Calculated properties

* Sr₃Hf₂O₇ in Ccce: r²SCAN electrons per atom (filled shells, Hf 5d) 1.8, band centre from the valence band top (filled shells, Hf 5d) -2.70 eV, electrons per atom (filled shells, O 2p) 5.1, band centre from the valence band top (filled shells, O 2p) -1.56 eV
* KAgYBr₅ in C2/c: r²SCAN+rVV10 electrons per atom (filled shells, K 3p) 6.0, band centre from the valence band top (filled shells, K 3p) -12.53 eV, electrons per atom (filled shells, Ag 4d) 9.9, band centre from the valence band top (filled shells, Ag 4d) -1.86 eV, electrons per atom (filled shells, Y 4d) 1.7, electrons per atom (filled shells, Br 4p) 5.5